Computed values

According to RPBE//r²SCAN+rVV10, the reaction AcOH → C2H3O2* + H* (by C-H scission; AcOH = acetic acid) on clean W(110) surface (1.13 nm² cell) (remark: r2SCAN+rVV10 missed its lab check on barriers) has a ΔETS (vs. separated reactants) of 0.36 eV. According to optB88-vdW//r²SCAN+rVV10, the reaction Ru(EtCp)2 → Ru(EtCp)* + EtCp* (Ru(EtCp)2 = bis(ethylcyclopentadienyl)ruthenium) at a full inhibitor layer of acetylacetone (enol) (bound by Hacac → C5H7O2* + ½ H2; 3.3 per nm²) on bare Mo(110) (1.54 nm² cell) (remark: not checked against measurements; a surface atom is drawn up, over an unknown barrier; from a constrained structure, not a true saddle; its electronic state is in doubt) has a ΔETS (vs. separated reactants) of 5.57 eV, a surface reaction barrier starting from the adsorbed state of 6.38 eV and a transition-state destabilization by the inhibitor (positive if raised), inhibited minus uninhibited surface at their respective best sites of 7.74 eV. At the optB88-vdW//r²SCAN+rVV10 level, the reaction AlMe2(OiPr) → C5H12AlO* + H* (by C-H scission; AlMe2(OiPr) = isopropoxodimethylaluminium) at a full inhibitor layer of acetic acid (bound by AcOH → C2H3O2* + ½ H2; 6.7 per nm²) on bare Cu(111) (1.48 nm² cell) (remark: not checked against measurements; the inhibitors move aside, over an unknown barrier) shows a ΔETS (vs. separated reactants) of 1.28 eV, a surface reaction barrier starting from the adsorbed state of 1.94 eV, a transition-state destabilization by the inhibitor (positive if raised), inhibited minus uninhibited surface at their respective best sites of 1.72 eV and an energy change of reaction from isolated reactants to adsorbed products of 0.59 eV. According to rev-vdW-DF2//r²SCAN+rVV10, the reaction [C2H3O2]* + MoF6 → F* + [C2H3O2]MoF5* at a full inhibitor layer of acetic acid (bound by AcOH + OH* → C2H3O2* + H2O; 5.4 per nm²), less one molecule per cell, on amorphous Al2O3 with 7.2 OH per 100 Å² of surface (1.11 nm² cell) (remark: not checked against measurements; from a constrained structure, not a true saddle; one patch of a glass that a learned potential made; the reference layer relaxed to a lower form; the slab has a lower form) has a ΔETS (vs. separated reactants) of 0.45 eV and a surface reaction barrier starting from the adsorbed state of 0.82 eV. At the optB88-vdW//r²SCAN+rVV10 level, the reaction Ru(tmm)(CO)3 → Ru(tmm)(CO)2* + CO* (Ru(tmm)(CO)3 = tricarbonyl(trimethylenemethane)ruthenium) at a full inhibitor layer of ethanethiol (bound by EtSH → C2H5S* + ½ H2; 6.3 per nm²) on clean Ru(0001) surface (1.57 nm² cell) (remark: not checked against measurements; a higher saddle may lie on the way; a spectator ligand has slipped on or left its metal; an unconfirmed saddle; the inhibitors move aside, over an unknown barrier) shows a ΔETS (vs. separated reactants) of 2.37 eV, a surface reaction barrier starting from the adsorbed state of 2.82 eV and a transition-state destabilization by the inhibitor (positive if raised), inhibited minus uninhibited surface at their respective best sites of 5.51 eV. According to optB88-vdW//r²SCAN+rVV10, the reaction MoO2Cl* + H2 → MoHOCl(OH)* on TiN(111), with a full layer of O in the places of the next N, and H on one O in three, carrying the product of O-H* + MoO2Cl2 → O-MoO2Cl* + HCl (0.93 nm² cell) (remark: not checked against measurements; a structure isn't fully relaxed; the reference surface relaxed to a lower form; the surface rearranged as it relaxed) has a ΔETS (vs. separated reactants) of 1.29 eV and an energy change of reaction from isolated reactants to adsorbed products of 0.25 eV. According to PBE0-D3(BJ) on r²SCAN+rVV10 geometries, the reaction Si-O + H2O → Si-OH + H-O of one molecule with one Si-O bond in BSG (Si30B8O72, B:Si = 4:15) (mean over 3 typical bonds) (remark: barely checked against measurements; the glass is a bond-switching model; probably about 0.2 eV too low, to judge by coupled cluster on molecules; at some sites a higher saddle may lie on the way) has an energy of the activated complex relative to the free gas and the bare glass of 1.36 eV and an energy barrier relative to the most stable pre-reaction complex at the bond of 1.66 eV. At the HSE06-D3(BJ)//r²SCAN+rVV10 level, the reaction [C11H19O2]* + MoCl5 → Cl* + [C11H19O2]MoCl4 at a full inhibitor layer of 2,2,6,6-tetramethyl-3,5-heptanedione (enol) (bound by Hthd + NH2* → C11H19O2* + NH3; 1.7 per nm²), less one molecule per cell, on amorphous Si3N4 with surface densities of 4.3 NH2 and 4.3 NH per nm² (1.16 nm² cell) (remark: not checked against measurements; a higher saddle may lie on the way; from a constrained structure, not a true saddle; its edge-sharing tetrahedra may be unusually reactive; its electronic state is in doubt; one patch of a glass that a learned potential made; the reference layer relaxed to a lower form; the slab has a lower form) shows a ΔETS (vs. separated reactants) of 2.79 eV. At the r²SCAN+rVV10 level, the reaction Si-N + HF → Si-F + H-N of one molecule with one Si-N bond in amorphous SiBCN containing 8 atomic percent hydrogen (modeled as Si28B24N54C8H10) (mean over 2 typical bonds) (remark: barely checked against measurements; the glass is a bond-switching model; this glass's gap and easiest reactions may be those of defects; probably about 0.2 eV too low, to judge by coupled cluster on molecules; many such bonds gave no path; the molecule may have easier ways to react; at some sites the attacked bond doesn't fully break) shows an energy of the activated complex relative to the free gas and the bare glass of 0.82 eV and an energy barrier relative to the most stable pre-reaction complex at the bond of 1.03 eV. According to HSE06-D3(BJ)//r²SCAN+rVV10, the reaction O-H* + HfCp2Me2 → O-Hf(C5H5)2Me* + CH4 (HfCp2Me2 = bis(cyclopentadienyl)dimethylhafnium) at a full inhibitor layer of butylphosphonic acid (bound by BuPO3H2 + OH* → PC4H10O3* + H2O; 3.4 per nm²) on amorphous SiO2 with 4.1 OH per nm² (1.45 nm² cell) (remark: not checked against measurements; from a constrained structure, not a true saddle; one patch of a glass that a learned potential made; the slab has a lower form) has a ΔETS (vs. separated reactants) of 2.85 eV, a surface reaction barrier starting from the adsorbed state of 3.70 eV and a transition-state destabilization by the inhibitor (positive if raised), inhibited minus uninhibited surface at their respective best sites of 3.68 eV. According to r²SCAN+rVV10, the reaction Si-O + HBr → Si-Br + H-O of one molecule with one Si-O bond in phosphosilicate glass with one P to eight Si (modelled as Si32P4O74) (at one 1.63 Å bond picked for a low transition state, with the attacked Si bonded to 4 O, and the leaving O to 2 Si at an angle of 127° to the bond) (remark: barely checked against measurements; the glass is a bond-switching model; probably about 0.2 eV too low, to judge by coupled cluster on molecules) has an energy of the activated complex relative to the free gas and the bare glass of 0.54 eV and an energy barrier relative to the most stable pre-reaction complex at the bond of 0.87 eV. At the ωB97M-V//r²SCAN+rVV10 level, the reaction [C4H10O3Si]H* + HfCp(NMe2)3 → [C4H10O3Si]Hf(C5H5)(NMe2)2* + HNMe2 (HfCp(NMe2)3 = (cyclopentadienyl)tris(dimethylamido)hafnium) at a full inhibitor layer of butyltrihydroxysilane (bound by Si(nBu)(OH)3 + OH* → SiC4H11O3* + H2O; 4.2 per nm²), less one molecule per cell, on amorphous HfO2 with 6.7 OH per 100 Å² of surface (1.19 nm² cell) (remark: not checked against measurements; an unconfirmed saddle; one patch of a glass that a learned potential made; the reference layer relaxed to a lower form) shows a ΔETS (vs. separated reactants) of -0.80 eV and a surface reaction barrier starting from the adsorbed state of 0.28 eV. According to r²SCAN on r²SCAN+rVV10 geometries, the reaction Si-C + H2O → Si-OH + H-C of one molecule with one Si-C bond in a-SiCN:H with 39 at.% H (modeled as Si36N22C28H54) (lowest found in a search over such bonds) (remark: barely checked against measurements; the glass is a bond-switching model; probably about 0.2 eV too low, to judge by coupled cluster on molecules) has an energy of the activated complex relative to the free gas and the bare glass of 0.69 eV. At the r²SCAN+rVV10 level, the reaction [C4H9S]* + MoO2Cl2 → Cl* + [C4H9S]MoO2Cl at a full inhibitor layer of butanethiol (bound by BuSH + OH* → C4H9S* + H2O; 4.1 per nm²), less one molecule per cell, on W native oxide, modeled as a-WO3 with 4.1 OH/nm² (1.46 nm² cell) (remark: not checked against measurements; from a constrained structure, not a true saddle; one patch of a glass that a learned potential made) shows a ΔETS (vs. separated reactants) of 0.14 eV and a surface reaction barrier starting from the adsorbed state of 1.03 eV. At the rev-vdW-DF2 on r²SCAN+rVV10 geometries level, the reaction Hf-O + H2O → Hf-OH + H-O of one molecule with one Hf-O bond in a-HfSiO4 (at one 2.24 Å bond picked as typical, with the attacked Hf bonded to 6 O, and the leaving O to 1 Si and 2 Hf at angles of 104° and 127° to the bond) (remark: barely checked against measurements; a learned potential made the glass; other bonds change too; probably about 0.2 eV too low, to judge by coupled cluster on molecules; the search is unsure in glasses with a metal; the attacked bond doesn't fully break) shows an energy of the activated complex relative to the free gas and the bare glass of 0.45 eV. At the PBE0-D3(BJ) on r²SCAN+rVV10 geometries level, the reaction Si-CH3 + H2O → Si-OH + CH4 of one molecule with one Si-CH3 bond in amorphous organosilicate dielectric (SiCOH) containing one -CH3 group per silicon atom (simulated as Si22C22O33H66) (lowest found in a search over such bonds) (remark: barely checked against measurements; the glass is a bond-switching model; probably about 0.2 eV too low, to judge by coupled cluster on molecules) shows an energy of the activated complex relative to the free gas and the bare glass of 1.61 eV. According to r²SCAN+rVV10, the reaction Si-O + H2 → Si-H + H-O of one molecule with one Si-O bond in porous methylated silica glass (SiCOH) containing two CH3 groups per three Si (modeled by Si27C18O45H54) (at one 1.62 Å bond picked as typical, with the attacked Si bonded to 3 O and 1 C, and the leaving O to 2 Si at an angle of 139° to the bond) (remark: barely checked against measurements; the glass is a bond-switching model; probably about 0.2 eV too low, to judge by coupled cluster on molecules) has an energy of the activated complex relative to the free gas and the bare glass of 2.76 eV and an energy barrier relative to the most stable pre-reaction complex at the bond of 2.84 eV. According to rev-vdW-DF2//r²SCAN+rVV10, the reaction Hf(NMe2)4 → Hf(NMe2)3* + NMe2* (Hf(NMe2)4 = tetrakis(dimethylamido)hafnium) at a full inhibitor layer of (dimethylamino)trimethylsilane (bound by SiMe3(NMe2) + H* → SiC3H9* + C2H7N; 2.7 per nm²), less one molecule per cell, on amorphous MoO3 slab with a surface OH density of 4.1 per nm², modeling the native oxide on molybdenum (1.46 nm² cell) (remark: not checked against measurements; from a constrained structure, not a true saddle; one patch of a glass that a learned potential made) has a ΔETS (vs. separated reactants) of -0.02 eV, a surface reaction barrier starting from the adsorbed state of 1.14 eV and a transition-state destabilization by the inhibitor (positive if raised), inhibited minus uninhibited surface at their respective best sites of 1.05 eV. At the r²SCAN+rVV10 level, the reaction Si-Si + NH3 → Si-NH2 + H-Si of one molecule with one Si-Si bond in amorphous SiO_x (x = 1.5) in a supercell of composition Si44O66 (at one 2.34 Å bond picked as typical, with the attacked Si bonded to 2 O and 2 Si, and the leaving Si to 4 Si at angles of 96°, 97° and 104° to the bond) (remark: barely checked against measurements; the glass is a bond-switching model; probably about 0.2 eV too low, to judge by coupled cluster on molecules; the highest of 2 saddles) shows an energy of the activated complex relative to the free gas and the bare glass of 2.53 eV. According to r²SCAN+rVV10, the reaction Si-O + H2O → Si-OH + H-O of one molecule with one Si-O bond in OSG (SiCOH) with one methyl group per three Si atoms (modeled as Si30C10O55H30) (mean over 3 typical bonds) (remark: barely checked against measurements; the glass is a bond-switching model; probably about 0.2 eV too low, to judge by coupled cluster on molecules; at some sites a higher saddle may lie on the way) has an energy of the activated complex relative to the free gas and the bare glass of 1.38 eV and an energy barrier relative to the most stable pre-reaction complex at the bond of 1.80 eV. According to r²SCAN+rVV10, the reaction Si-C + H2O → Si-OH + H-C of one molecule with one Si-C bond in a-SiCN:H with 21 at.% H (modeled as Si46N32C26H28) (mean over 3 typical bonds) (remark: barely checked against measurements; the glass is a bond-switching model; this glass's gap and easiest reactions may be those of defects; probably about 0.2 eV too low, to judge by coupled cluster on molecules; many such bonds gave no path) has an energy of the activated complex relative to the free gas and the bare glass of 1.60 eV. At the HSE06-D3(BJ)//r²SCAN+rVV10 level, the reaction O-H* + Hf(NMe2)4 → O-Hf(NMe2)3* + HNMe2 (Hf(NMe2)4 = tetrakis(dimethylamido)hafnium) at a full inhibitor layer of bis(dimethylamino)dimethylsilane (bound by SiMe2(NMe2)2 + H* → SiC4H12N* + C2H7N; 1.4 per nm²) on Cu2O(100) with 5.6×10¹⁴ cm⁻² bridging OH (copper native oxide model) (1.43 nm² cell) (remark: not checked against measurements; an unconfirmed saddle) shows a ΔETS (vs. separated reactants) of -0.48 eV and a surface reaction barrier starting from the adsorbed state of 0.52 eV. At the r²SCAN on r²SCAN+rVV10 geometries level, the reaction Si-H + HCl → Si-Cl + H2 of one molecule with one Si-H bond in a-SiC:H with 42 at.% H (modeled as Si40C44H60) (at one 1.49 Å bond picked for a low transition state and for a low product, with the attacked Si bonded to 1 H and 3 C, and the leaving H to 1 Si) (remark: barely checked against measurements; the glass is a bond-switching model; probably about 0.2 eV too low, to judge by coupled cluster on molecules) shows an energy of the activated complex relative to the free gas and the bare glass of 0.99 eV and an energy barrier relative to the most stable pre-reaction complex at the bond of 0.65 eV. According to PBE0-D3(BJ) on r²SCAN+rVV10 geometries, the reaction Si-O + H2O → Si-OH + H-O of one molecule with one Si-O bond in organosilicate glass (SiCOH) with 25% of the bridging O atoms replaced by CH2 (Si32C16O48H32 supercell) (at one 1.62 Å bond picked for a low product, with the attacked Si bonded to 4 O, and the leaving O to 2 Si at an angle of 162° to the bond) (remark: barely checked against measurements; the glass is a bond-switching model; probably about 0.2 eV too low, to judge by coupled cluster on molecules) has an energy of the activated complex relative to the free gas and the bare glass of 1.03 eV and an energy barrier relative to the most stable pre-reaction complex at the bond of 1.32 eV.